Ru2Zr2Ca (No. 139) by PBEsol → single-crystal elastic constant C33 166.3 GPa, single-crystal elastic constant C44 8.94 GPa, Poisson's ratio (Hill) 0.412, longitudinal wave velocity of the polycrystalline aggregate 4.580 km/s, S-wave velocity of the polycrystalline material 1.773 km/s, Debye temperature from elastic wave velocities 215.5 K
Ag2La4O (No. 139) by PBEsol → single-crystal elastic constant C33 99.09 GPa, single-crystal elastic constant C44 12.09 GPa, Poisson's ratio (Hill) 0.363, longitudinal wave velocity of the polycrystalline aggregate 3.591 km/s, S-wave velocity of the polycrystalline material 1.665 km/s, Debye temperature from elastic wave velocities 187.5 K